First-principles data

hybrid DFT (HSE06) gives lanthanum replacing titanium (La_{Ti}) in O₀.₆₆₆₇Ti₀.₃₃₃₃ glass (remark: this method missed its lab check; a learned potential made the glass) a standard deviation over sites of the vertical level above valence band (charge 0 to -1) of 0.32 eV.

hybrid DFT (HSE06) gives iridium replacing lanthanum (Ir_{La}) in O₀.₆La₀.₄ glass (remark: this method missed its lab check; a learned potential made the glass; only 2 of 4 sites gave a value) a standard deviation over sites of the vertical level above valence band (charge 0 to -1) of 0.25 eV.

hybrid DFT (HSE06) predicts that Pd on Si's site in amorphous SiO2 (remark: this method missed its lab check; a learned potential made the glass; HSE06 spreads holes too much in silica) has a standard deviation over sites of the vertical level above valence band (charge +1 to 0) of 0.41 eV, a standard deviation over sites of the vertical level above valence band (charge 0 to -1) of 0.32 eV, a standard deviation over sites of the vertical level above valence band (charge -1 to 0) of 0.13 eV, a standard deviation over sites of the vertical level above valence band (charge -1 to -2) of 0.17 eV and a standard deviation over sites of the vertical level above valence band (charge -2 to -1) of 0.48 eV.

hybrid DFT (HSE06) predicts that Zr on Al's site in amorphous MgAl2O4 (remark: this method missed its lab check; a learned potential made the glass; only 3 of 6 sites gave a value) has a standard deviation over sites of the vertical level above valence band (charge -1 to 0) of 0.30 eV.

hybrid DFT (HSE06) gives cadmium replacing silicon (Cd_{Si}) in O₀.₆₆₆₇Hf₀.₁₆₆₇Si₀.₁₆₆₇ glass (remark: this method missed its lab check; a learned potential made the glass) a standard deviation over sites of the vertical level above valence band (charge -1 to -2) of 0.56 eV and a standard deviation over sites of the vertical level above valence band (charge -2 to -1) of 0.38 eV.

hybrid DFT (HSE06) gives interstitial magnesium (Mgᵢ) in O₀.₆₃₆₄La₀.₁₈₁₈Si₀.₁₈₁₈ glass (remark: this method missed its lab check; a learned potential made the glass) a standard deviation over sites of the vertical level above valence band (charge +1 to +2) of 0.28 eV and a standard deviation over sites of the vertical level above valence band (charge 0 to +1) of 0.99 eV.

hybrid DFT (HSE06) predicts that titanium replacing aluminum (Ti_{Al}) in O₀.₆Al₀.₄ glass (remark: this method missed its lab check; a learned potential made the glass; only 2 of 6 sites gave a value) has a standard deviation over sites of the vertical level above valence band (charge 0 to -1) of 0.22 eV.

hybrid DFT (HSE06) predicts that holes trapped by the film itself in O₀.₆₆₆₇Hf₀.₃₃₃₃ glass (remark: this method missed its lab check; a learned potential made the glass) has a standard deviation over sites of the vertical level above valence band (charge +1 to 0) of 0.40 eV.

hybrid DFT (HSE06) gives hydrogen replacing oxygen (H_{O}) in O₀.₆₆₆₇Ge₀.₃₃₃₃ glass (remark: this method missed its lab check; a learned potential made the glass) a standard deviation over sites of the vertical level above valence band (charge 0 to +1) of 0.17 eV and a standard deviation over sites of the vertical level above valence band (charge -1 to 0) of 0.14 eV.

hybrid DFT (HSE06) predicts that nitrogen replacing oxygen (N_{O}) in O₀.₆Zn₀.₂Sn₀.₂ glass (remark: this method missed its lab check; a learned potential made the glass) has a standard deviation over sites of the vertical level above valence band (charge -1 to 0) of 0.21 eV.

hybrid DFT (HSE06) predicts that rhodium replacing silicon (Rh_{Si}) in N-Si glass (42.9 at.% Si, balance N) (remark: this method missed its lab check in oxides; a learned potential made the glass) has a standard deviation over sites of the vertical level above valence band (charge -3 to -2) of 0.74 eV.

hybrid DFT (HSE06) gives iridium replacing gallium (Ir_{Ga}) in O₀.₅₇₁₄In₀.₁₄₂₉Ga₀.₁₄₂₉Zn₀.₁₄₂₉ glass (remark: this method missed its lab check; a learned potential made the glass) a standard deviation over sites of the vertical level above valence band (charge +2 to +1) of 0.21 eV, a standard deviation over sites of the vertical level above valence band (charge +1 to +2) of 0.23 eV, a standard deviation over sites of the vertical level above valence band (charge 0 to +1) of 0.16 eV, a standard deviation over sites of the vertical level above valence band (charge -1 to 0) of 0.31 eV and a standard deviation over sites of the vertical level above valence band (charge -2 to -1) of 0.41 eV.

hybrid DFT (HSE06) gives germanium replacing yttrium (Ge_{Y}) in O₀.₆Y₀.₄ glass (remark: this method missed its lab check; a learned potential made the glass) a standard deviation over sites of the vertical level above valence band (charge 0 to +1) of 0.44 eV, a standard deviation over sites of the vertical level above valence band (charge 0 to -1) of 0.35 eV and a standard deviation over sites of the vertical level above valence band (charge -1 to 0) of 0.30 eV.

hybrid DFT (HSE06) gives Ge on Al's site in amorphous HfAl2O5 (remark: this method missed its lab check; a learned potential made the glass) a standard deviation over sites of the vertical level above valence band (charge 0 to +1) of 0.45 eV, a standard deviation over sites of the vertical level above valence band (charge 0 to -1) of 0.39 eV and a standard deviation over sites of the vertical level above valence band (charge -1 to 0) of 0.36 eV.

hybrid DFT (HSE06) predicts that a tin vacancy defect (Vac_{Sn}) in O₀.₆₆₆₇Sn₀.₃₃₃₃ glass (remark: this method missed its lab check; a learned potential made the glass; often inside a band) has a standard deviation over sites of the vertical level above valence band (charge -3 to -4) of 0.43 eV.

hybrid DFT (HSE06) predicts that fluorine replacing nitrogen (F_{N}) in O₀.₄₅₄₅Si₀.₃₆₃₆N₀.₁₈₁₈ glass (remark: this method missed its lab check in oxides; a learned potential made the glass; HSE06 spreads holes too much in silica; only 3 of 6 sites gave a value) has a standard deviation over sites of the vertical level above valence band (charge -1 to 0) of 1.61 eV.